DFT results

AuAg2Sb3 in Amm2 was studied in PBE, where its density of states within about 0.2 eV of the Fermi level equals 0.438 states/eV per atom.
Within PET-OMat-S (machine-learned potential), RuFe3N in C2 is found to have a volume of 11.4 Å³/atom.
cubic tungstia (biaxial ε∥ = +0.8%, (110) plane) was studied in GW (G0W0@PBE), where its calculated smallest direct gap equals 2.255 eV. Measurements on unstrained WO3 (P21/c) find a smallest direct gap of 3.5 eV (direct optical gap, photoelectrochemical).
Within GFN1-xTB (tight binding), MoS2Se2W in #187 (remark: doubtful: it relaxed to a cell whose proportions differ from the given one's by over 8%) is found to have an elastic constant C13 of 10.73 GPa, an elastic constant C33 of 90.40 GPa and an elastic constant C44 of 11.95 GPa.
CrAu4 in I4/m (-1% uniaxial strain along [100]) was studied in PBE, where its net moment equals 0.77 μB/atom.
Bi2Se in P-3m1 (-0.5% biaxial strain in the (0001) plane) was studied in rVV10, where its volume equals 32.3 Å³/atom.
Within PBEsol, cobaltosic oxide in #227 ((111) in-plane biaxial strain of +2.4%, no out-of-plane cell relaxation) is found to have a largest spin moment on one atom of 2.244 μB and a mean in-plane stress, positive in tension of 11.52 GPa. Measurements on unstrained Co3O4 (Fd-3m) find an ordered moment of 3.25 μB (for Co, 4.2 K, Co2+ site).
Within r2SCAN, C2NbTa in #123 is found to have a volume of 11.2 Å³/atom.